* orthorhombic CuCrZrS$_{4}$ in Imma: r²SCAN gap slope with pressure -24.6 meV/GPa, computed gap slope with log volume 2.21 eV, computed least direct gap slope with log volume 2.21 eV, log moment slope with log volume 0.43, hydrostatic bulk modulus 89.8 GPa
* monoclinic MgNiP$_{4}$O$_{12}$ in C2/c: r2SCAN+U gap slope with pressure 18.1 meV/GPa, computed gap slope with log volume -1.25 eV, log moment slope with log volume -0.02, hydrostatic bulk modulus 68.8 GPa
* bulk Janus 3R-molybdenum sulfide selenide: r2SCAN+rVV10 gap slope with pressure -92.9 meV/GPa, computed gap slope with log volume 3.66 eV, computed least direct gap slope with log volume -0.93 eV, hydrostatic bulk modulus 39.4 GPa
* orthorhombic Ba$_{2}$In$_{2}$O$_{5}$ (barium indate) in Pmm2: r²SCAN gap slope with pressure -7.6 meV/GPa, computed gap slope with log volume 0.82 eV, computed least direct gap slope with log volume -4.05 eV, hydrostatic bulk modulus 107 GPa
* orthorhombic TlSrPS$_{4}$ in Pnma: r2SCAN+rVV10 gap slope with pressure -126 meV/GPa, computed gap slope with log volume 3.52 eV, computed least direct gap slope with log volume 3.54 eV, hydrostatic bulk modulus 27.9 GPa
* TiNbO4 in I41md: r2SCAN+U gap slope with pressure -21.3 meV/GPa, computed gap slope with log volume 4.46 eV, computed least direct gap slope with log volume 4.40 eV, log moment slope with log volume 0.50, hydrostatic bulk modulus 209 GPa
* tetragonal TaO$_{2}$ (tantalum dioxide) in I4$_{1}$/a: r²SCAN gap slope with pressure -1.9 meV/GPa, computed gap slope with log volume 0.48 eV, computed least direct gap slope with log volume 2.02 eV, hydrostatic bulk modulus 252 GPa
* orthorhombic Cs$_{4}$Mg$_{3}$H$_{10}$ in Cmce: r²SCAN gap slope with pressure 17.9 meV/GPa, computed gap slope with log volume -0.37 eV, computed least direct gap slope with log volume -0.58 eV, hydrostatic bulk modulus 20.6 GPa
* triclinic Ga$_{11}$O$_{15}$N in P1: r²SCAN gap slope with pressure 36.4 meV/GPa, computed gap slope with log volume -7.17 eV, hydrostatic bulk modulus 197 GPa
* monoclinic CuSbF$_{5}$ in C2/c: r2SCAN+rVV10 gap slope with pressure -9.6 meV/GPa, computed gap slope with log volume 0.31 eV, computed least direct gap slope with log volume 0.02 eV, log moment slope with log volume -0.02, hydrostatic bulk modulus 32.4 GPa
* triclinic C$_{25}$H$_{32}$N$_{2}$O$_{7}$ in P1: r2SCAN+rVV10 gap slope with pressure -98.4 meV/GPa, computed gap slope with log volume 0.83 eV, computed least direct gap slope with log volume 0.97 eV, hydrostatic bulk modulus 8.4 GPa
* trigonal Ca$_{3}$Cu$_{2}$Zn$_{2}$As$_{4}$ in P$\bar{3}$m1: r²SCAN gap slope with pressure 20.6 meV/GPa, computed gap slope with log volume -1.37 eV, computed least direct gap slope with log volume -1.36 eV, hydrostatic bulk modulus 66.7 GPa
* trigonal ZnS (zinc sulfide) in P3m1: r²SCAN gap slope with pressure 58.7 meV/GPa, computed gap slope with log volume -4.61 eV, computed least direct gap slope with log volume -4.61 eV, hydrostatic bulk modulus 78.6 GPa; vs measured: ZnS (β, F-43m): pressure slope of the gap 57 meV/GPa, bulk modulus 76.6 GPa
* orthorhombic InBr$_{2}$ (indium dibromide) in Pnna: r2SCAN+rVV10 gap slope with pressure -343 meV/GPa, computed gap slope with log volume 5.26 eV, computed least direct gap slope with log volume 5.26 eV, hydrostatic bulk modulus 15.4 GPa
* monoclinic Ba$_{2}$GdCl$_{7}$ in P2$_{1}$/c: r2SCAN+rVV10 gap slope with pressure 26.8 meV/GPa, computed gap slope with log volume -0.94 eV, computed least direct gap slope with log volume -0.85 eV, log moment slope with log volume 0.00, hydrostatic bulk modulus 35.2 GPa
* MgSc2HfN4 in P2/m: r²SCAN gap slope with pressure -9.4 meV/GPa, computed gap slope with log volume 2.00 eV, computed least direct gap slope with log volume 2.00 eV, hydrostatic bulk modulus 212 GPa
* triclinic C$_{8}$H$_{8}$Ag$_{2}$N$_{6}$O$_{11}$Zn in P$\bar{1}$: r2SCAN+rVV10 gap slope with pressure -40.7 meV/GPa, computed gap slope with log volume 1.23 eV, computed least direct gap slope with log volume 1.18 eV, hydrostatic bulk modulus 30.4 GPa
* TlP5 in Pmc21: r²SCAN gap slope with pressure -112 meV/GPa, computed gap slope with log volume 2.18 eV, computed least direct gap slope with log volume -0.17 eV, hydrostatic bulk modulus 19.4 GPa
* hexagonal Sr$_{3}$SbAs$_{2}$ in P$\bar{6}$2m: r2SCAN+rVV10 gap slope with pressure -4.1 meV/GPa, computed gap slope with log volume 0.17 eV, computed least direct gap slope with log volume -1.13 eV, hydrostatic bulk modulus 40.8 GPa
* triclinic Te$_{2}$O$_{3}$F$_{2}$ in P$\bar{1}$: r2SCAN+rVV10 gap slope with pressure -29.9 meV/GPa, computed gap slope with log volume 0.99 eV, computed least direct gap slope with log volume 0.59 eV, hydrostatic bulk modulus 33.1 GPa
* monoclinic AgAs$_{2}$O$_{6}$ in C2/m: r²SCAN gap slope with pressure -5.5 meV/GPa, computed gap slope with log volume 0.68 eV, computed least direct gap slope with log volume 0.35 eV, log moment slope with log volume -0.47, hydrostatic bulk modulus 124 GPa
* orthorhombic CaLaCr$_{2}$O$_{6}$ in Pmn2$_{1}$: r2SCAN+U gap slope with pressure -10.4 meV/GPa, computed gap slope with log volume 1.99 eV, computed least direct gap slope with log volume 1.84 eV, log moment slope with log volume 0.27, hydrostatic bulk modulus 191 GPa
* orthorhombic AuPSe in Pca2$_{1}$: r2SCAN+rVV10 gap slope with pressure -165 meV/GPa, computed gap slope with log volume 5.66 eV, computed least direct gap slope with log volume 3.27 eV, hydrostatic bulk modulus 34.3 GPa
* triclinic ordered Sb$_{2}$Se$_{0.75}$S$_{2.25}$ in P$\bar{1}$: r2SCAN+rVV10 gap slope with pressure -23.2 meV/GPa, computed gap slope with log volume 0.60 eV, hydrostatic bulk modulus 26.1 GPa
* monoclinic CsCoF$_{3}$ in C2/m: r2SCAN+U gap slope with pressure 8.3 meV/GPa, computed gap slope with log volume -0.40 eV, computed least direct gap slope with log volume -0.38 eV, log moment slope with log volume 0.02, hydrostatic bulk modulus 47.7 GPa
* NH4La(C2O4)2 in P21/c: r2SCAN+rVV10 gap slope with pressure -61.1 meV/GPa, computed gap slope with log volume 1.92 eV, computed least direct gap slope with log volume 2.05 eV, hydrostatic bulk modulus 31.4 GPa
* rhombohedral SnSiO$_{3}$ in R$\bar{3}$: r2SCAN+rVV10 gap slope with pressure -397 meV/GPa, computed gap slope with log volume 9.88 eV, computed least direct gap slope with log volume 3.64 eV, hydrostatic bulk modulus 24.9 GPa
* triclinic Na$_{3}$MgHP$_{2}$O$_{8}$ in P$\bar{1}$: r²SCAN gap slope with pressure 81.5 meV/GPa, computed gap slope with log volume -6.41 eV, computed least direct gap slope with log volume -6.41 eV, hydrostatic bulk modulus 78.6 GPa
* C2H8AgN2O4Re in P-1: r2SCAN+rVV10 gap slope with pressure -105 meV/GPa, computed gap slope with log volume 2.24 eV, computed least direct gap slope with log volume 2.24 eV, hydrostatic bulk modulus 21.2 GPa
* trigonal ordered Mg$_{0.5}$Zn$_{0.5}$O in P3m1: r²SCAN gap slope with pressure 19.2 meV/GPa, computed gap slope with log volume -2.61 eV, computed least direct gap slope with log volume -2.61 eV, hydrostatic bulk modulus 136 GPa
* trigonal FeSn$_{2}$(CN)$_{6}$ in P$\bar{3}$: r2SCAN+rVV10 gap slope with pressure -92.1 meV/GPa, computed gap slope with log volume 2.02 eV, computed least direct gap slope with log volume 0.84 eV, hydrostatic bulk modulus 21.9 GPa
* tetragonal CrSnMoO$_{6}$ in P4$_{2}$nm: r2SCAN+U gap slope with pressure -3.0 meV/GPa, computed gap slope with log volume 0.69 eV, log moment slope with log volume 0.29, hydrostatic bulk modulus 226 GPa